First-principles data

compound & space group & system & method & work function [eV] \\
\hline
Cs₂Na₂Bi & R3̄m & (011̄8) facet & r2SCAN+rVV10 & 1.88 \\
YPdSn₂ & Cmcm & (0 1 0) facet & r2SCAN & 3.99 \\